Simulation summary

compound & space group & system & theory & remark & E_f [eV] \\
\hline
InNi5Te & P4/mmm & neutral hydrogen in an interstitial position, 28-atom cell, from the pure elements & r2SCAN+SOC & doubtful: it includes the strain energy of another functional's geometry & 0.09 \\
Zr5S2Se8 & C2/m & neutral selenium vacancy (site 4 of 4), 30-atom cell, from the pure elements & rVV10 & - & 3.07 \\
NbTi3Zr2N6 & Pmm2 & neutral zirconium vacancy (site 2 of 2), 48-atom cell, from the pure elements & LDA & doubtful: it includes the strain energy of another functional's geometry & 4.66 \\
Au3Pd & Pmm2 & neutral antisite palladium on the gold sublattice (site 2 of 3), 32-atom cell, Au-rich & MACE-MPA-0 (machine-learned potential) & - & 0.17 \\
CuLaO3 & R-3c & neutral antisite lanthanum on the copper sublattice, 40-atom cell, from the pure elements & r2SCAN & - & -3.13 \\
Ga4PAsSb2 & Pmm2 & neutral As-on-Ga antisite (next to 2 P and 2 Sb), 32-atom cell, from the pure elements & r2SCAN & - & 1.63 \\
IrRuSrO6 & P312 & neutral krypton in an interstitial position, 27-atom cell, from the pure elements & HSE06 & doubtful: it includes the strain energy of another functional's geometry & 4.90 \\
Al3NiRhIrZr3 & P3 & neutral antisite aluminum on the zirconium sublattice, 27-atom cell, from the pure elements & PET-OMat-S (machine-learned potential) & - & 0.86 \\